Crystal & Space group & Theory & Remark & ΔE$_{mix}$ vs. Im-3m Mo and Im-3m Ti [meV/atom] \\
\hline
MoTi & Pm-3m, #221 & RPA@PBEsol & doubtful: it includes the strain energy of another functional's geometry & -42.11 \\
Mo$_3$Ti & Fm-3m, #225 & PET-OMat-S (machine-learned potential) & - & -135.7 \\
MoTi$_3$ & Fm-3m, #225 & DFT-PBEsol & doubtful: the cell and its end members may not have kept one structure & -78.71 \\